Q: What does r2SCAN give for an O atom (bonded to 1 In, 1 Ga and 2 Zn; 3.24 Å from the defect) at an O vacancy (charge 0; the missing O was bonded to 1 In, 1 Ga and 2 Zn; nearest metals Ga at 1.7 Å, Zn at 1.8 Å, Zn at 2.3 Å, In at 2.4 Å and Zn at 3.2 Å) in InGaZnO<sub>4</sub> (amorphous) (remark: not checked against measurements; a learned potential made the glass; with the core hole its sign may differ)?
A: The O 1s BE shift (initial state only) vs. mean O BE of the defect-free film is 0.33 eV and the ΔE<sub>B</sub>(O 1s, initial state) with respect to the same site in the defect-free cell is -0.34 eV.

Q: What does r2SCAN give for an O atom (bonded to 1 In, 1 Ga and 1 Zn; 2.29 Å from the defect) at interstitial H (charge +1; as a hydroxyl; nearest metals In at 2.6 Å, In at 2.8 Å, In at 2.9 Å, In at 3.0 Å and Ga at 3.1 Å) in amorphous In-Ga-Zn oxide (In:Ga:Zn = 2:2:1) (remark: not checked against measurements; a learned potential made the glass; without the cell's charged background, about 0.2 eV higher per unit of positive charge; with the core hole its sign may differ)?
A: The O 1s BE shift (initial state only) vs. mean O BE of the defect-free film is 0.22 eV and the ΔE<sub>B</sub>(O 1s, initial state) with respect to the same site in the defect-free cell is 0.25 eV.

Task: estimate the r2SCAN result for an O atom (bonded to 3 In and 1 Zn; 3.22 Å from the defect) at interstitial H (charge -1; as H on metal; nearest metals In at 1.7 Å, In at 3.1 Å, In at 3.3 Å, Ga at 3.6 Å and Zn at 3.7 Å) in a-InGaZnO (In:Ga:Zn = 3:1:2) (remark: not checked against measurements; a learned potential made the glass; usually not the lowest form at this charge; without the cell's charged background, about 0.2 eV higher per unit of positive charge; with the core hole its sign may differ).
Answer: O 1s BE shift (initial state only) vs. mean O BE of the defect-free film -0.48 eV and ΔE<sub>B</sub>(O 1s, initial state) with respect to the same site in the defect-free cell 0.03 eV

Task: estimate the r2SCAN result for an O atom (of a hydroxyl; neighbours In at 2.13 Å (which has 6 O), In at 2.16 Å (5 O), Ga at 2.28 Å (6 O); H at 0.985 Å; 0.99 Å from the defect) at interstitial H (charge +1; as a hydroxyl; nearest metals In at 2.6 Å, Ga at 2.8 Å, In at 2.8 Å, Ga at 3.0 Å and Ga at 3.0 Å) in amorphous In-Ga oxide (In:Ga = 1:1) (remark: not checked against measurements; a learned potential made the glass; without the cell's charged background, about 0.2 eV higher per unit of positive charge; with the core hole its sign may differ).
Answer: O 1s BE shift (initial state only) vs. mean O BE of the defect-free film 0.85 eV and ΔE<sub>B</sub>(O 1s, initial state) with respect to the same site in the defect-free cell 1.14 eV